DFT results

MgMnNi2 (Fm-3m) by r2SCAN meta-GGA => formation enthalpy -0.20 eV per atom
Cr2VO5 (Cc) by r²SCAN+U => formation enthalpy -2.38 eV per atom
KV2OF5 (Imma) by r²SCAN+rVV10 => formation enthalpy -3.13 eV per atom
AcICl3 (P21/m) by r²SCAN+rVV10 => formation enthalpy -2.31 eV per atom
Ba2SnTe4 (Fd-3m) by r2SCAN meta-GGA => formation enthalpy -1.11 eV per atom
Hf3RhIr2Al3 (P-62m) by r2SCAN meta-GGA => formation enthalpy -0.98 eV per atom
Mn4Fe6C (Cmmm) by r2SCAN meta-GGA => formation enthalpy 0.08 eV per atom
NiOsAl2 (Fm-3m) by r2SCAN meta-GGA => formation enthalpy -0.57 eV per atom